Calculated properties

When a Pt substitutional on Ru in rhombohedral VRuCoSi3 (R3m) (substituted fraction x = 1/4) is calculated with DFT-PBEsol, the substitution energy is -0.76 eV. We ran rVV10 on a Be substitutional on Si (site 2 of 2) in monoclinic SiSe2 (P21/c) (substituted fraction x = 1/8) and found that its substitution energy is 0.86 eV. We ran SevenNet-l3i5 (machine-learned potential) on Se substituting for P in Cu2PS4 (I-42m) (1 in 8) and found that its substitution energy is 2.20 eV. When a Sb substitutional on As in tetragonal Ca3AsClBr2 (P4/mmm) (substituted fraction x = 1/4) is calculated with r2SCAN+rVV10, the substitution energy is 0.85 eV. We ran r2SCAN+rVV10 on a Si substitutional on P (next to 3 P) in monoclinic P2Se (P21/m) (substituted fraction x = 1/16) and found that its substitution energy is 0.73 eV. When an Y substitutional on Zr in orthorhombic ZrPdSi (Pnma) (substituted fraction x = 1/8) is calculated with DFT-HSE06, the substitution energy is 0.40 eV. When a Cd substitutional on Ga in tetragonal BaZn3Ga4 (P4/mmm) (substituted fraction x = 1/16) is calculated with DFT-r2SCAN, the substitution energy is 0.34 eV. We ran DFT-PBEsol on a Ge substitutional on Sn in monoclinic K2PbSn2Se4 (C2/m) (substituted fraction x = 1/12) and found that its substitution energy is 0.29 eV. When a Nb substitutional on Hf in orthorhombic ordered Hf0.5Zr0.5N (Pmmn) (substituted fraction x = 1/8) is calculated with DFT-HSE06 (remark: doubtful: it includes the strain energy of another functional's geometry), the substitution energy is 1.25 eV. We ran DFT-r2SCAN on Cu substituting for Ni (site 3 of 3) in CoPt2Ni (Cm) (1 in 12) and found that its substitution energy is -0.05 eV. When a Sb substitutional on Ru in orthorhombic RuB2 (substituted fraction x = 1/8) is calculated with MS2 (remark: doubtful: it includes the strain energy of another functional's geometry), the substitution energy is 6.01 eV. When Zr substituting for Pb in PbSe2 (I4/mcm) (1 in 8) is calculated with DFT-r2SCAN (remark: doubtful), the substitution energy is -1.33 eV. When a N substitutional on O (site 3 of 7) in monoclinic La2Zr2GeO9 (C2/m) (substituted fraction x = 1/18) is calculated with DFT-r2SCAN, the substitution energy is 4.96 eV. We ran DFT-HSE06 on a Fe substitutional on Pt (site 2 of 2) in triclinic SnPt4S10 (P-1) (substituted fraction x = 1/8) (remark: doubtful: it includes the strain energy of another functional's geometry) and found that its substitution energy is 0.85 eV. When Fe substituting for Ni (next to 8 Cu and 4 Ni) in RhNi5Cu6 (P2/m) (1 in 10) is calculated with rMS-RPBEl (remark: doubtful: it includes the strain energy of another functional's geometry), the substitution energy is -0.17 eV. We ran DFT-PBEsol on a Sb substitutional on Si in orthorhombic SiBi3S6 (Cmc21) (substituted fraction x = 1/4) and found that its substitution energy is 0.87 eV. We ran DFT-PBEsol on an Au substitutional on Pd (site 2 of 3) in monoclinic Hf4RhPd3 (Pm) (substituted fraction x = 1/12) and found that its substitution energy is 0.34 eV. We ran DFT-PBEsol on Lu substituting for La in La2Sn2O7 (Fd-3m) (1 in 8) and found that its substitution energy is 0.24 eV. We ran DFT-r2SCAN on a Mn substitutional on Sc (next to 4 Ni, 1 Pd and 3 Zn) in rhombohedral Sc4PdNi2Zn (R-3m) (substituted fraction x = 1/16) and found that its substitution energy is 0.77 eV. When a Li substitutional on Cu (site 2 of 3) in tetragonal CoNi3Cu4 (P4mm) (substituted fraction x = 1/16) is calculated with r2SCAN+rVV10 (remark: doubtful: it includes the strain energy of another functional's geometry), the substitution energy is 0.09 eV. We ran DFT-HSE06 on Br substituting for Se (site 2 of 2) in Zn8S5Se3 (Pmm2) (1 in 6) (remark: doubtful: it includes the strain energy of another functional's geometry) and found that its substitution energy is 2.10 eV. When a Sr substitutional on Ba in cubic BaSi2 (P4332) (substituted fraction x = 1/8) is calculated with AM05 (remark: doubtful: it includes the strain energy of another functional's geometry), the substitution energy is 0.07 eV. When As substituting for Si in Sc3SiC (Pm-3m) (1 in 7) is calculated with DFT-PBEsol, the substitution energy is -0.45 eV. When C substituting for O in geikielite (MgTiO3) (R-3) (1 in 24) is calculated with DFT-PBEsol, the substitution energy is 9.22 eV. We ran DFT-PBEsol on a Cr substitutional on Si in MgSiO3 post-perovskite (Cmcm) (substituted fraction x = 1/12) and found that its substitution energy is 2.62 eV. We ran DFT (LDA) on a Pt substitutional on Cu (site 3 of 3) in orthorhombic ordered YCu2Sn0.5Ge1.5 (C222) (substituted fraction x = 1/12) (remark: doubtful: it includes the strain energy of another functional's geometry) and found that its substitution energy is -1.02 eV. We ran DFT-PBEsol on a Se substitutional on Cl in trigonal CsMgTlCl6 (P312) (substituted fraction x = 1/18) and found that its substitution energy is 2.58 eV. When an Au substitutional on Rh (next to 3 Ge and 8 Zn) in hexagonal ordered RhZn2Ge0.5Si0.5 (P-6m2) (substituted fraction x = 1/8) is calculated with SevenNet-l3i5 (machine-learned potential), the substitution energy is 1.39 eV. We ran DFT-HSE06 on a Cu substitutional on Co in A15 V3Co (substituted fraction x = 1/8) and found that its substitution energy is 0.84 eV. We ran DFT-r2SCAN on a Si substitutional on C (site 2 of 2) in monoclinic LiC2O2 (C2/m) (substituted fraction x = 1/20) and found that its substitution energy is -0.18 eV. When a Cu substitutional on Co in cubic Mn3Co (Pm-3m) (substituted fraction x = 1/8) is calculated with MACE-MPA-0 (machine-learned potential), the substitution energy is 1.27 eV. When a Ge substitutional on Sb in monoclinic Ba2LaSbO6 (C2/m) (substituted fraction x = 1/4) is calculated with DFT-HSE06 (remark: doubtful: it includes the strain energy of another functional's geometry), the substitution energy is 2.55 eV.